Simulation summary

According to PBEsol on HSE06 geometries, the C–Sn complex (C(O)–Sn(Si)) in quartz (SiO2) in P3221 (charge +1, spin 1/2, about C1 symmetry, nucleus: O with 1 C at 1.36 Å and 1 Si at 1.68 Å, 1.36 Å from the atom with the most spin) (remark: this charge is never the stable one) has an isotropic ¹⁷O hyperfine constant A_iso of -2.04 MHz, a ¹⁷O anisotropic hfi parameter (A∥ − a)/2 of -19.3 MHz, a ¹⁷O NQCC of -9.34 MHz and a spin density integrated over the atom's Voronoi cell of 0.113 electrons.

At the HSE06 hybrid DFT level, Ti on the Hf site (Ti(Hf)) in monoclinic HfO2 in P21/c (charge -2, spin 1, about C1 symmetry, nucleus: O with 3 Hf at 2.09 to 2.21 Å and 1 Ti at 2.26 Å, 2.26 Å from the atom with the most spin) shows an isotropic ¹⁷O hyperfine constant A_iso of 1.31 MHz, a ¹⁷O anisotropic hfi parameter (A∥ − a)/2 of -1.23 MHz, a ¹⁷O NQCC of 0.38 MHz, an EFG asymmetry (Vxx − Vyy)/Vzz of 0.33, a spin density integrated over the atom's Voronoi cell of 0.039 electrons and a net p-electron spin within the atom's projector augmented-wave sphere of 0.003 electrons.

According to DD-PBE0 on HSE06 geometries, the C–vacancy complex (C(O)–Va(O)) in corundum (Al2O3) (charge +1, spin 1/2, about C1 symmetry, nucleus: O with 4 Al at 1.86 to 1.98 Å, 2.79 Å from the atom with the most spin) has an isotropic ¹⁷O hyperfine constant A_iso of -23.7 MHz, a ¹⁷O anisotropic hfi parameter (A∥ − a)/2 of -5.05 MHz, a ¹⁷O NQCC of 2.31 MHz and a spin density integrated over the atom's Voronoi cell of 0.034 electrons.

According to DD-PBE0 on HSE06 geometries, the Mg–vacancy complex (Mg(Zn)–Va(Zn)) in ZnGaInO4 in P2/m (Ga and Zn ordered in rows, charge -1, spin 1/2, about C1 symmetry, nucleus: O with 3 In at 2.09 to 2.10 Å, 3.08 Å from the atom with the most spin) (remark: this charge is never the stable one) has an isotropic ¹⁷O hyperfine constant A_iso of -8.38 MHz, a ¹⁷O anisotropic hfi parameter (A∥ − a)/2 of -5.63 MHz, a ¹⁷O NQCC of 3.57 MHz and a spin density integrated over the atom's Voronoi cell of 0.031 electrons.